Calculated properties

r2SCAN gives trigonal PbAl₂ [P3̄m1] a cell volume per atom of 22.2 Å³ per atom.

PBEsol predicts that monoclinic NbTaO₅ [Pm] has a cell volume per atom of 13.8 Å³ per atom.

MACE-MPA-0+D3(BJ) (machine-learned potential) predicts that trigonal In₈Te₃Se₃S₂ [P3m1] has a cell volume per atom of 31.3 Å³ per atom.

PBEsol predicts that trigonal SrBa₂Si₆N₂O₁₂ [P3] has a cell volume per atom of 13.3 Å³ per atom.